Calculated properties

| formula | system | theory | remark | ETS relative to the separated reactants [eV] | activation energy from the adsorbed state [eV] | change in transition-state energy on inhibition, inhibited minus uninhibited, most favourable site on each surface [eV] | energy change of reaction from isolated reactants to adsorbed products [eV] |
|---|---|---|---|---|---|---|---|
| clean (0001) surface of ruthenium | reaction RuCpEt(CO)2 → Ru(C5H5)Et(CO)* + CO* (RuCpEt(CO)2 = dicarbonyl(cyclopentadienyl)(ethyl)ruthenium) at a full inhibitor layer of aniline (bound by aniline → C6H6N* + ½ H2; 1.9 per nm²), 1.57 nm² periodic slab model | r²SCAN+rVV10 | not checked against measurements; the inhibitors move aside, over an unknown barrier | -1.90 | 0.04 | 1.27 | -2.18 |